We ran PBEsol on KBa2BiO5 in #71 and found that its formation enthalpy is -1.94 eV atom⁻¹.